First-principles data

Compound, Space group, Case, experimental value, Method, Remark, Electron effective mass [electron masses]
B1 silver chloride, -, "biaxial ε∥ = +1%, (001) plane", unstrained AgCl (Fm-3m): electron mass = 0.43 m_e (polaron), LDA, -, 0.25
MgLaYO4, "I4mm, tetragonal", at a pressure of 2 GPa, -, MS2, -, 0.53
TiSiC2, "R3m, rhombohedral", "biaxial ε∥ = -1%, (0001) plane", -, optB88-vdW, -, 0.78
SnHfS4, -, "two-dimensional structure, at the lattice parameters of SnPtS4", -, GGA-PBEsol, doubtful: the gap is so narrow that the bands may be inverted, 0.30
GeSiO4, C2221, +1.2% shear strain between [010] and [100], -, GGA-PBE, -, 0.54
KLaZr2O6, I-42m, "+1.6% biaxial strain in the (001) plane, other dimensions held", -, revTPSS, -, 1.62
Li2AgF3, "P63/mcm, hexagonal", -, -, GGA-PBE, -, 0.69
WMoS3Se, "Cm, monoclinic", "(100) in-plane biaxial strain of +3%, no out-of-plane cell relaxation", -, PBE+D3(BJ), -, 0.51